Calculated properties

According to DFT-r2SCAN, P substituting for S in Ti2S3 in R-3 (1 in 18) has an a of 5.950 Å, a unit-cell parameter c of 17.34 Å, a ⟨d⟩ from the doped site to its 4 NNs of 2.440 Å and a ΔV$_{atom}$/V$_{atom}$ of 0.296 %.